DFT results

Al2O3 on GaN(0001), Al atom (bonded to 4 O at 1.70 to 1.78 Å; 4.8 Å into the amorphous Al2O3 from the interface at the N face (000-1) of GaN) in a stack
functional: PBEsol ΔSCF on HSE06 geometries
remark: atoms' shifts narrowly missed their lab check; one small model of the interface; the glass has partly ordered; the frozen core made Al's shifts 12% off in test molecules
ΔE_B(Al 2p) referenced to the average line position inside the a-Al₂O₃ layer: -0.53 eV
initial-state (IS) term of the Al 2p core-level shift (CLS) with the mean line inside the amorphous Al₂O₃ taken as zero: -0.64 eV
final-state contribution to the Al 2p core-level shift relative to the mean line inside the amorphous Al₂O₃: 0.11 eV

aluminum nitride AlN, oxygen-on-nitrogen substitution neighboring a nitrogen vacancy defect, charge -2, atom: Al with 2 N at 2.09 to 2.11 Å, 3 Al at 2.53 to 2.54 Å and 1 O at 2.59 Å, 1.3 Å from the defect
functional: PBEsol ΔSCF on r2SCAN geometries
remark: such values missed their lab check, which had only other elements
ΔBE(Al 2p) vs. defect-free bulk: -2.34 eV

wurtzite GaN (space group P63mc), Al on Ga's site next to interstitial H, charge +1, atom: Al with 4 N at 1.87 to 1.90 Å, part of the defect
functional: HSE06 ΔSCF on r2SCAN geometries
remark: such values missed their lab check, which had only other elements
Al 2p XPS chemical shift vs. Al on the Ga site (q = 0): 0.40 eV

α-Al₂O₃ (space group R3̄c), interstitial cobalt atom, charge +3, atom: Al with 6 O at 1.81 to 1.97 Å and 1 Co at 2.26 Å, 2.3 Å from the defect
functional: r2SCAN ΔSCF
remark: such values missed their lab check, which had only other elements
ΔBE(Al 2p) vs. defect-free bulk: 1.34 eV
initial-state component of the aluminum 2p XPS chemical shift, referenced to the defect-free host: 1.46 eV
core-hole screening component of the aluminum 2p XPS chemical shift vs. the defect-free crystal: -0.12 eV

a-Al₂O₃/a-InGaZn₄O₇ stack, Al atom (bonded to 4 O at 1.74 to 1.96 Å; 1.7 Å from the defect's centre; 3.4 Å into the amorphous Al2O3 from the interface) at an O vacancy (charge 0; 5.1 Å into the amorphous Al2O3 from the interface) in a stack
functional: PBEsol ΔSCF on HSE06 geometries
remark: atoms' shifts narrowly missed their lab check; one small model of the interface; the frozen core made Al's shifts 12% off in test molecules
XPS binding-energy shift of Al 2p from the same atom's defect-free value: -0.48 eV
Al 2p ΔBE, initial-state part (with defect minus without, same atom): 0.09 eV
final-state term of ΔE_B(Al 2p) relative to the same atom in the defect-free model: -0.57 eV

amorphous Al2O3 between W(110) electrodes, Al atom (bonded to 5 O at 1.79 to 2.05 Å; 5.5 Å into the amorphous Al2O3 from the electrode's outer plane) in a stack
functional: r2SCAN ΔSCF
remark: atoms' shifts narrowly missed their lab check; one small model of the interface; the stack has a lower, rebuilt form; the shift's zero is unsure by a few tenths of an eV; the frozen core made Al's shifts 12% off in test molecules
Al 2p binding energy shift relative to the average in amorphous Al₂O₃ at 3 to 5.5 Å from the metal: 0.55 eV

Al2O3 on Ga-terminated GaAs(001), Al atom (bonded to 5 O at 1.84 to 2.05 Å; 1.8 Å into the amorphous Al2O3 from the interface) in a stack
functional: r2SCAN ΔSCF on HSE06 geometries
remark: atoms' shifts narrowly missed their lab check; one small model of the interface; the frozen core made Al's shifts 12% off in test molecules
ΔE_B(Al 2p) referenced to the average line position inside the a-Al₂O₃ layer: 0.54 eV

(0001) Al₀.₂₅Ga₀.₇₅N capped with Al₂O₃, Al atom (bonded to 3 O at 1.75 to 1.85 Å and 1 Al at 2.66 Å; 1.7 Å from the defect's centre; 4.6 Å into the amorphous Al2O3 from the interface at the Ga face (0001) of Al0.25Ga0.75N) at an O vacancy (charge 0; 4.8 Å into the amorphous Al2O3 from the interface at the Ga face (0001) of Al0.25Ga0.75N) in a stack
functional: PBEsol ΔSCF on HSE06 geometries
remark: atoms' shifts narrowly missed their lab check; one small model of the interface; the glass has partly ordered; atoms move off their sites; the frozen core made Al's shifts 12% off in test molecules
XPS binding-energy shift of Al 2p from the same atom's defect-free value: -0.91 eV
Al 2p ΔBE, initial-state part (with defect minus without, same atom): -0.32 eV
final-state term of ΔE_B(Al 2p) relative to the same atom in the defect-free model: -0.59 eV

amorphous Al₂O₃ film on a β-Ga₂O₃(2̄01) substrate, Al atom (bonded to 4 O at 1.75 to 1.83 Å; 4.9 Å into the amorphous Al2O3 from the interface) in a stack
functional: r2SCAN ΔSCF on HSE06 geometries
remark: atoms' shifts narrowly missed their lab check; one small model of the interface; the glass has partly ordered; the frozen core made Al's shifts 12% off in test molecules
ΔE_B(Al 2p) referenced to the average line position inside the a-Al₂O₃ layer: -0.14 eV

rutile SnO2 (space group P42/mnm), Al on Sn's site next to F on O's site, charge 0, atom: Al with 5 O at 1.83 to 1.93 Å and 1 F at 2.25 Å, part of the defect
functional: HSE06 ΔSCF on r2SCAN geometries
remark: such values missed their lab check, which had only other elements
Al 2p XPS chemical shift vs. Al on the Sn site (q = -1): 0.48 eV

Si, aluminum on a lattice site neighboring an interstitial lithium atom, charge 0, atom: Al with 4 Si at 2.37 to 2.47 Å and 1 Li at 2.44 Å, part of the defect
functional: PBEsol ΔSCF on r2SCAN geometries
remark: such values missed their lab check, which had only other elements; one k-point can split like atoms by about 0.3 eV
Al 2p XPS chemical shift vs. Al on the Si site (q = -1): 0.52 eV

a-Al₂O₃/a-SiO₂ stack, Al atom (bonded to 5 O at 1.79 to 1.99 Å; 5.6 Å into the amorphous Al2O3 from the interface) in a stack
functional: PBEsol ΔSCF on HSE06 geometries
remark: atoms' shifts narrowly missed their lab check; one small model of the interface; the frozen core made Al's shifts 12% off in test molecules
ΔE_B(Al 2p) referenced to the average line position inside the a-Al₂O₃ layer: 0.13 eV
initial-state (IS) term of the Al 2p core-level shift (CLS) with the mean line inside the amorphous Al₂O₃ taken as zero: 0.16 eV
final-state contribution to the Al 2p core-level shift relative to the mean line inside the amorphous Al₂O₃: -0.03 eV